Calculated properties

At the SevenNet-0 (machine-learned potential) level, Mn3O4 [I41/amd] (-1% biaxial strain in the (100) plane) (remark: not the ground state) shows a strain energy per atom of 1.386 meV/atom and an average in-plane stress (σ_xx + σ_yy)/2 (tensile > 0) of -1.884 GPa.

At the PET-OMat-S (machine-learned potential) level, Mg2ScTa [Pmm2] (+2.4% biaxial strain in the (001) plane, other dimensions held) shows a strain energy per atom of 11.30 meV/atom and an average in-plane stress (σ_xx + σ_yy)/2 (tensile > 0) of 3.395 GPa.

At the DFT-r2SCAN level, In2AlAsSb2 [Imm2] (+3.6% biaxial strain in the (100) plane) shows a strain energy per atom of 24.94 meV/atom and an average in-plane stress (σ_xx + σ_yy)/2 (tensile > 0) of 3.455 GPa.

According to DFT-PBE, ordered Si0.5Ge0.5 [R-3m] (+3% biaxial strain in the (10-10) plane) has a strain energy per atom of 19.93 meV/atom and an average in-plane stress (σ_xx + σ_yy)/2 (tensile > 0) of 4.539 GPa.

According to SevenNet-0+D3(BJ) (machine-learned potential), GeSi2N4 [Pm] (+1.6% uniaxial strain along [001]) has a strain energy per atom of 2.193 meV/atom and a uniaxial stress (+ tensile, − compressive) of 4.007 GPa.

According to EAM (force field), CoPd3Ni2 [Amm2] (+1% biaxial strain in the (001) plane) has a strain energy per atom of 1.778 meV/atom and an average in-plane stress (σ_xx + σ_yy)/2 (tensile > 0) of 2.143 GPa.

According to MACE-MPA-0 (machine-learned potential), Co5Ag2Cu [P3m1] (-0.75% biaxial strain in the (0001) plane) has a strain energy per atom of 1.588 meV/atom and an average in-plane stress (σ_xx + σ_yy)/2 (tensile > 0) of -2.657 GPa.

At the DFT-r2SCAN level, NiAs-type AuSn (+2% uniaxial strain along [11-20]) (remark: doubtful) shows a strain energy per atom of 0.540 meV/atom.

At the rev-vdW-DF2 level, Ge2As2Te5 [P-3m1] (+4.5% biaxial strain in the (0001) plane) shows a strain energy per atom of 27.21 meV/atom and an average in-plane stress (σ_xx + σ_yy)/2 (tensile > 0) of 3.324 GPa.

At the DFT-PBE level, In2GaAs3 [P63mc] (-0.5% biaxial strain in the (0001) plane) shows a strain energy per atom of 0.536 meV/atom and an average in-plane stress (σ_xx + σ_yy)/2 (tensile > 0) of -0.579 GPa.

At the MACE-MPA-0 (machine-learned potential) level, Sr2ZrRuO6 [C2/m] (-0.75% uniaxial strain along [100]) shows a strain energy per atom of 0.382 meV/atom and a uniaxial stress (+ tensile, − compressive) of -1.213 GPa.

At the MACE-MPA-0 (machine-learned potential) level, VPtNi [Pmmm] (+3% biaxial strain in the (001) plane, other dimensions held) shows a strain energy per atom of 37.29 meV/atom and an average in-plane stress (σ_xx + σ_yy)/2 (tensile > 0) of 13.74 GPa.

According to DFT-PBE, Pb6S5Se [P-3m1] (+4.5% biaxial strain in the (0001) plane) has a strain energy per atom of 24.96 meV/atom and an average in-plane stress (σ_xx + σ_yy)/2 (tensile > 0) of 3.132 GPa.

At the PET-MAD-S 1.6 (machine-learned potential) level, ScAlGa6O12 [P1] (-0.75% biaxial strain in the (001) plane) shows a strain energy per atom of 1.157 meV/atom and an average in-plane stress (σ_xx + σ_yy)/2 (tensile > 0) of -2.241 GPa.

At the EAM (force field) level, CoPtCu [P3m1] (+1.6% biaxial strain in the (0001) plane) shows a strain energy per atom of 5.865 meV/atom and an average in-plane stress (σ_xx + σ_yy)/2 (tensile > 0) of 4.627 GPa.

According to MACE-MPA-0 (machine-learned potential), NiSi2 [Fm-3m] (+1.2% biaxial strain in the (001) plane) has a strain energy per atom of 2.205 meV/atom and an average in-plane stress (σ_xx + σ_yy)/2 (tensile > 0) of 2.161 GPa.